Crystal, Case, Method, Remark, E_form [eV]
fcc Pd, "H_i[0] defect, pure-element reservoirs, 27-atom supercell", PBE, doubtful: it includes the strain energy of another functional's geometry, 0.04